Computed values

* Pd₃Mg₂Sr [#191]: r2SCAN reflectance at a wavelength of 450 nm 56 %, reflectance at a wavelength of 550 nm 56 %, reflectance at a wavelength of 633 nm 70 %, reflectance at a wavelength of 650 nm 72 %
* PdBaTe [#109]: r2SCAN+rVV10 B/G 2.34, longitudinal acoustic velocity 3.63 km s⁻¹, shear-wave speed c_s 1.90 km s⁻¹, Debye sound velocity v_D 2.12 km s⁻¹, Debye characteristic temperature 205 K, minimum lattice thermal conductivity 0.44 W/(m K)
* Rb3Hg2MnCl9 [P-3m1]: r2SCAN+U+rVV10 shifted to the HSE06 gap ordinary-ray index of refraction at a wavelength of 589 nm 2.01, real part of the refractive index for E ∥ c at 589 nm 1.99
* α-bismuth octaborate: r2SCAN formation energy from the elements -2.35 eV/atom
* AlPtTh [#189]: r2SCAN average Bader charge of Th 1.73 e, average Bader charge of Pt -2.77 e, average Bader charge of Al 1.05 e
* Sc3Ni4As4 [Immm]: r2SCAN intraband plasma frequency 2.63 eV, root-mean-square Fermi velocity 3.33 ×10⁵ m/s, interconnect figure of merit ρλ 26.3 ×10⁻¹⁶ Ω m², ω_p,min 2.00 eV, largest intraband plasma frequency 2.92 eV, product of resistivity and electron mean free path along the most favourable axis 22.7 ×10⁻¹⁶ Ω m²
* La3RuAl3Si2 [P-62m]: r2SCAN silicon electric field gradient (V_zz) -4.43 ×10²¹ V/m², EFG asymmetry (Si) 0.00
* SnIn₂AgBa [#107]: r2SCAN formation energy from the elements -0.50 eV/atom